Relaxed structures from a DFT study of an O vacancy holding one H in amorphous In-Ge oxide (In:Ge = 5:1)

They can include metastable forms and reference structures, such as a clean host or a free molecule. Learned potentials proposed many of the starting structures, and made any amorphous part.

A periodic cell (Ge10HIn50O94, charge +1), relaxed in r2SCAN:
155
Lattice="12.6185 0 0 0 12.6185 0 0 0 12.6185" pbc="T T T"
O 10.288 0.062 0.025
O 11.099 9.723 0.076
O 2.989 12.088 0.149
O 4.832 1.257 0.205
O 11.187 2.963 0.156
O 8.761 4.614 0.315
In 4.502 8.405 0.326
In 7.84 6.758 0.508
O 6.598 8.396 0.843
In 7.494 10.348 1.001
O 0.432 12.267 1.026
In 5.037 5.055 1.069
O 6.005 11.824 1.093
O 3.612 6.677 1.241
In 11.142 7.842 1.18
In 12.449 1.745 1.278
In 11.229 11.358 1.443
O 11.13 5.628 1.573
In 6.366 1.243 1.703
O 2.005 1.905 1.723
O 8.473 1.935 1.903
O 6.034 3.384 2.033
O 1.363 5.399 2.019
O 9.198 11.158 2.044
O 6.921 5.974 2.212
O 0.316 7.944 2.233
In 2.253 12.361 2.213
In 8.035 4.074 2.313
O 4.455 9.164 2.262
O 9.53 7.849 2.559
Ge 12.358 5.125 2.692
O 3.748 4.296 2.817
O 1.835 10.356 2.819
O 11.38 0.739 2.99
O 12.529 3.344 2.965
In 6.163 7.863 3.066
O 7.237 9.664 3.103
O 11.619 10.167 3.181
In 9.276 0.475 3.318
In 2.002 3.183 3.417
In 2.867 6.345 3.377
Ge 0.61 9.176 3.391
O 7.199 0.082 3.48
O 5.079 1.524 3.514
Ge 3.442 9.727 3.579
In 9.309 9.688 3.614
O 3.868 11.583 3.557
Ge 4.954 3.295 3.665
O 9.232 4.593 3.849
O 4.848 6.584 3.98
O 1.785 0.872 4.107
O 11.806 6.051 4.077
O 2.335 8.3 4.07
In 6.059 11.053 4.111
In 9.676 6.581 4.327
O 6.271 3.842 4.688
In 12.447 1.327 4.771
O 1.619 4.956 4.845
O 4.812 9.431 4.769
O 9.612 11.499 4.776
O 3.528 2.808 4.925
O 7.566 7.157 4.894
O 8.816 1.797 4.967
In 6.785 1.476 5.075
O 0.367 9.477 5.129
In 3.63 0.555 5.211
In 11.515 10.874 5.343
O 9.692 8.521 5.432
In 5.995 5.828 5.564
In 9.616 3.584 5.651
O 5.492 12.229 5.722
O 11.637 2.901 5.849
In 12.435 5.648 6.016
O 7.405 10.006 5.961
O 12.413 12.482 6.201
O 10.172 5.609 6.267
Ge 7.882 8.327 6.28
O 4.099 5.552 6.427
In 2.684 3.979 6.473
O 5.573 1.924 6.651
O 3.038 10.548 6.662
O 1.363 2.316 6.797
In 1.503 8.892 6.754
In 8.663 11.595 6.772
O 12.538 7.524 6.931
In 4.914 9.523 6.886
O 6.188 7.818 7.006
O 10.631 10.575 7.302
O 6.781 5.144 7.392
O 3.31 8.09 7.39
Ge 12.403 2.74 7.59
In 10.769 8.449 7.602
O 3.514 0.213 7.653
O 9.034 3.374 7.685
In 5.704 0.086 7.809
O 12.067 4.525 7.798
O 1.864 5.643 7.837
Ge 3.444 6.421 7.8
O 8.709 7.923 7.813
In 5.944 3.383 8.009
O 0.866 10.476 8.022
O 11.269 1.466 8.248
Ge 2.496 11.289 8.244
O 3.72 3.456 8.26
In 12.038 12.013 8.306
O 5.9 10.703 8.356
In 9.947 5.115 8.455
In 9.084 1.577 8.725
In 2.493 1.751 8.789
In 6.55 6.666 8.825
O 6.837 1.49 8.971
O 10.927 6.901 9.121
O 0.687 2.747 9.209
O 4.45 6.226 9.228
In 0.338 5.883 9.421
O 3.284 10.112 9.419
O 1.682 12.485 9.39
O 8.899 12.208 9.547
O 1.029 8.04 9.608
O 8.337 5.695 9.817
O 10.429 9.38 9.938
H 7.992 12.306 9.871
O 5.806 3.812 10.075
In 9.08 7.789 10.183
O 7.002 8.207 10.151
In 3.712 4.43 10.292
O 11.402 4.623 10.375
Ge 2.291 9.034 10.398
In 6.299 10.196 10.35
O 11.784 11.981 10.368
O 3.605 2.132 10.528
O 9.742 2.383 10.523
In 11.864 2.511 10.683
In 5.725 1.734 10.83
O 1.802 5.238 10.769
O 5.505 12.269 10.791
In 12.116 8.771 11.013
In 9.974 11.18 11.129
In 7.48 4.318 11.234
O 1.194 10.023 11.38
O 3.05 7.91 11.514
In 1.003 12.125 11.484
O 8.019 10.485 11.614
O 0.857 1.638 11.844
O 4.866 10.153 11.921
O 7.303 2.338 12.042
O 6.238 5.783 12.11
In 10.741 5.145 12.231
O 12.465 6.992 12.155
O 9.647 7.151 12.168
O 3.599 4.185 12.431
Ge 4.744 11.939 12.401
In 9.3 1.882 12.53
In 2.898 2.187 12.487
In 1.877 6.253 12.594

A periodic cell (Ge10HIn50O94, charge +1), relaxed in HSE06:
155
Lattice="12.6185 0 0 0 12.6185 0 0 0 12.6185" pbc="T T T"
O 10.251 0.021 0.006
O 11.076 9.72 0.091
O 3.018 12.128 0.146
O 4.886 1.26 0.202
O 11.162 2.932 0.198
O 8.738 4.612 0.322
In 4.512 8.423 0.336
In 7.824 6.749 0.502
O 6.607 8.395 0.839
In 7.492 10.345 1.006
O 0.414 12.282 1.02
In 5.034 5.038 1.05
O 6.021 11.82 1.09
O 3.636 6.673 1.213
In 11.152 7.844 1.178
In 12.462 1.758 1.304
In 11.217 11.357 1.428
O 11.177 5.642 1.569
In 6.354 1.211 1.749
O 2.022 1.897 1.723
O 8.437 1.897 1.868
O 6.035 3.379 2.044
O 1.388 5.463 2.029
O 9.192 11.148 2.049
O 6.912 5.968 2.197
In 2.243 12.35 2.188
In 8.029 4.055 2.298
O 0.286 7.949 2.275
O 4.477 9.145 2.274
O 9.556 7.846 2.563
Ge 12.396 5.157 2.7
O 3.755 4.304 2.823
O 1.853 10.353 2.785
O 12.578 3.379 2.93
O 11.369 0.774 2.998
In 6.177 7.841 3.055
O 7.245 9.639 3.109
O 11.644 10.198 3.178
In 9.268 0.466 3.311
In 2.015 3.19 3.409
In 2.889 6.369 3.363
Ge 0.628 9.198 3.387
O 7.193 0.059 3.522
O 5.098 1.542 3.532
O 3.865 11.589 3.527
Ge 3.461 9.743 3.567
In 9.32 9.678 3.601
Ge 4.961 3.312 3.669
O 9.213 4.591 3.829
O 4.849 6.604 3.995
O 2.353 8.318 4.03
O 1.786 0.873 4.093
O 11.801 6.021 4.096
In 6.124 11.007 4.202
In 9.675 6.571 4.312
O 6.249 3.865 4.704
In 12.458 1.291 4.779
O 4.79 9.465 4.794
O 9.626 11.487 4.763
O 8.802 1.817 4.917
O 3.522 2.809 4.91
O 1.614 4.954 4.859
O 7.556 7.138 4.902
In 3.66 0.565 5.108
In 6.795 1.473 5.1
O 0.403 9.499 5.12
In 11.513 10.849 5.34
O 9.672 8.511 5.405
In 9.649 3.566 5.608
In 5.971 5.835 5.58
O 5.456 12.243 5.725
O 11.649 2.876 5.827
O 7.417 10.005 5.949
In 12.445 5.661 6.036
O 10.173 5.591 6.229
O 12.419 12.446 6.184
Ge 7.88 8.322 6.259
O 4.072 5.546 6.441
In 2.67 3.965 6.469
O 5.575 1.926 6.65
O 3.032 10.546 6.709
O 1.355 2.318 6.817
In 1.485 8.923 6.779
In 8.676 11.606 6.753
O 12.518 7.554 6.912
In 4.873 9.504 6.916
O 6.183 7.833 7.003
O 10.636 10.555 7.293
O 6.739 5.143 7.407
O 3.274 8.073 7.393
Ge 12.383 2.725 7.584
O 9.06 3.366 7.646
In 10.756 8.447 7.617
In 5.692 0.079 7.81
O 3.533 0.192 7.755
O 12.035 4.505 7.801
Ge 3.411 6.408 7.81
O 8.712 7.899 7.777
O 1.829 5.644 7.855
In 5.9 3.382 8.008
O 0.872 10.489 8.045
O 11.253 1.426 8.175
O 3.687 3.46 8.267
Ge 2.501 11.303 8.279
In 12.037 12.008 8.299
In 9.903 5.143 8.361
O 5.884 10.693 8.361
In 9.105 1.603 8.735
In 2.48 1.749 8.803
In 6.527 6.676 8.813
O 6.832 1.49 8.952
O 10.907 6.858 9.09
O 0.653 2.714 9.206
O 4.433 6.223 9.222
O 3.264 10.117 9.444
O 1.641 12.495 9.399
In 0.333 5.888 9.458
O 1.011 8.06 9.643
O 8.891 12.251 9.564
O 8.334 5.676 9.788
O 10.41 9.334 9.948
H 7.976 12.343 9.854
O 5.787 3.809 10.065
O 7.022 8.201 10.124
In 9.087 7.738 10.186
In 3.71 4.423 10.309
In 6.308 10.19 10.347
Ge 2.272 9.055 10.422
O 11.77 11.882 10.353
O 3.608 2.115 10.53
O 9.826 2.378 10.512
O 11.494 4.662 10.484
In 11.908 2.582 10.738
In 5.735 1.733 10.816
O 1.836 5.285 10.794
O 5.531 12.271 10.8
In 12.114 8.83 11.034
In 9.94 11.164 11.107
In 7.469 4.33 11.209
O 1.195 10.055 11.404
O 3.043 7.956 11.543
In 0.962 12.146 11.47
O 8.006 10.475 11.619
O 0.861 1.645 11.863
O 7.36 2.36 11.935
O 4.888 10.159 11.926
O 6.244 5.771 12.107
O 9.63 7.121 12.171
O 12.492 7.081 12.179
In 10.7 5.117 12.279
O 3.645 4.126 12.424
Ge 4.77 11.946 12.399
In 9.303 1.847 12.498
In 2.931 2.147 12.494
In 1.863 6.33 12.596
